Simulation summary

Formula; System; Method; Highest occupied level of the slab relative to the vacuum level after the reaction and removal of any gaseous product [eV]; Lowest unoccupied orbital energy of the slab on the vacuum scale after the step, once any gaseous product has left [eV]; Change in slab dipole per cell along the outward normal from before to after the step, once any volatile product has left [e Å]
α-cristobalite SiO₂(101) surface with 4.9 single silanol groups/nm²; "reaction O-Ge(OMe)3* + Se(SiMe3)2 → O-Ge(OMe)2(Se(SiMe3))* + SiMe3(OMe) (ligand swap with a co-reactant; following O-H* + Ge(OMe)4 → O-Ge(OMe)3* + MeOH; the grafted Ge is bonded to one O of the surface), cell area 1.63 nm²"; r2SCAN+rVV10; -6.31; -1.61; 0.18